Computed values

Formula, Symmetry, Case, Method, Remark, CBM effective mass [m_e]
Ge4SSe3, #26, uniaxial [100] strain of -3%, rev-vdW-DF2, -, 0.25
In2SeS, P-6m2, -, LDA, doubtful: the gap is so narrow that the bands may be inverted, 0.06
HfSnSi2O8, I-4m2, -, PBE, -, 0.43
LuAgV4O12, #2, -0.5% (001) biaxial strain, PBEsol, doubtful, 2.60
calcium hydride chloride, -, two-dimensional (2D) nanosheet, PBEsol, -, 0.59
Sr2ZrSnO6, #38, -, PBEsol, -, 0.32
ZrSiC2, #156, -, PBEsol, doubtful: the gap is so narrow that the bands may be inverted, 0.58
PbSnTi2O6, #123, -, optB88-vdW, doubtful, 0.69
scandium(III) oxide, #12, -, PBEsol, -, 2.45
2H delafossite copper gallium oxide, -, -, WC, -, 0.47
Li2SrGeS4, I-42m, -0.8% biaxial strain in the (001) plane, LDA, -, 0.40
WMoO6, #4, -, r²SCAN, doubtful, 0.53
GeSi2O6, #21, -, mBJ, -, 0.63
molybdenum(IV) sulfide, -, "two-dimensional (2D) nanosheet, uniaxial Δa/a_0 = +3% at fixed transverse dimensions, with a the shortest lattice vector", PBEsol, -, 0.41
AlBiFe2O6, #146, uniaxial [0001] strain of -0.75%, PBEsol, -, 1.63
delta-MgB2H8, -, "(100) in-plane biaxial strain of +1%, no out-of-plane cell relaxation", optB86b-vdW, -, 0.63